Simulation summary

We ran DFT (LDA) on TaMo3S5Te3 [Pm, no. 6] and found that its calculated Eg is 0.00 eV.
When ordered BaZr0.5Ti0.5O3 [P4/mmm, no. 123] (under uniaxial strain of +1.5% in the [110] direction) is calculated with DFT-PBEsol, the a is 4.122 Å, the unit-cell edge length c is 8.104 Å, the density ρ is 6.147 g/cm^3, the mean distance to the closest neighbouring atom is 2.176 Å, the min. Ba–1NN distance is 2.831 Å and the longest Ba bond length in the first coordination shell is 2.951 Å.
When Mg2Mn3AlSe8 [R-3m] is calculated with DFT-r2SCAN, the magnetic moment per atom is 0.86 Bohr magnetons per atom.
When orthorhombic perovskite ScAlO3 (-1.2% biaxial strain parallel to (001)) is calculated with rigid-ion Morse (force field), the ΔE vs. the undeformed cell is 3.898 meV atom⁻¹ and the mean in-plane stress σ∥ (positive = tensile) is -5.599 GPa.
When IrAl3 [Pmm2, no. 25] is calculated with DFT-PBE, the formation energy is -0.43 eV atom⁻¹.
When ZrMoPd6 [Pmm2] is calculated with EAM (force field), the wavenumber of the lowest-lying optical phonon at the Brillouin zone centre (negative if imaginary) is 58.65 cm^-1.
When Sc6InN7 [Immm] (+4.5% shear strain between [100] and [001]) is calculated with DFT (LDA), the mean distance to the closest neighbouring atom is 2.169 Å, the min. Sc–1NN distance is 2.142 Å and the longest Sc bond length in the first coordination shell is 2.312 Å.
We ran DFT-PBE on a two-dimensional (2D) nanosheet of ordered Hf0.75Ti0.25S0.25Se1.75 (remark: doubtful: the gap is so narrow that the bands may be crossed or inverted) and found that its calculated minimum vertical band gap is 0.132 eV.